Computed values

1. CaBiO2Cl (Cmcm): r2SCAN+rVV10 magnetic moment 0.0 Bohr magnetons per atom
2. KAgFe4O8 (R3m): r2SCAN+U (remark: the magnetic order is undecided) magnetic moment 0.0 Bohr magnetons per atom
3. K2HfTe3 (Cmc21, No. 36): DFT-PBE magnetic moment 0.0 Bohr magnetons per atom
4. MgTi4Pd4Al (P4/mmm): DFT (r2SCAN) magnetic moment 0.0 Bohr magnetons per atom